Within DFT-r2SCAN, DyAlO3 [Pnma] (at 300 K) is found to have a lattice thermal conductivity (κl) along [100] of 9.7 W/mK, a κL,b of 12 W/mK and a lattice thermal conductivity along the c axis of 12 W/mK.
Mg2Ga2Se5 [P-3m1] (at 600 K) was studied in r²SCAN+rVV10, where its lattice thermal conductivity (κl) along [100] equals 3.5 W/mK and its κL,b equals 3.5 W/mK.